crystal & space group & functional & mean atomic volume [Å³/atom] \\
\hline
Ge20Si3 & Pm-3n & r2SCAN meta-GGA & 25 \\
orthorhombic NaLiNdCuOSeS & Pmmn, no. 59 & r2SCAN+rVV10 & 18 \\
orthorhombic Pb$_{2}$ZrO$_{6}$ & Pbcn, no. 60 & r2SCAN meta-GGA & 13 \\
monoclinic NiIrPt$_{3}$Cu$_{9}$Ga$_{2}$ & Pm, no. 6 & r2SCAN+rVV10 & 13 \\
monoclinic Pt$_{6}$Al$_{3}$Ge$_{2}$Si & P2$_{1}$, no. 4 & DFT (PBEsol) & 16 \\
triclinic IrNb$_{3}$Mo$_{2}$Te$_{8}$ & P1, no. 1 & r2SCAN+rVV10 & 26 \\
tetragonal Pd$_{6}$AuAl & I4$_{1}$/amd, no. 141 & r2SCAN meta-GGA & 15 \\
rhombohedral ZrP$_{2}$Se$_{6}$ & R3, no. 146 & optB86b-vdW & 27 \\
cubic CoRu$_{15}$Si$_{16}$ & Fm$\bar{3}$m, no. 225 & r2SCAN meta-GGA & 12 \\
triclinic Bi$_{8}$In$_{3}$RuTa$_{3}$WO$_{28}$ & P1, no. 1 & HSE06 hybrid DFT & 14 \\
Ni2O & Pn-3m & r2SCAN meta-GGA & 11 \\
TaRu4Al3 & Im-3m & r2SCAN meta-GGA & 14 \\